With r2SCAN, we obtain for Ta₂ZrC₃ in C2/c a formation enthalpy of -0.9 eV/atom.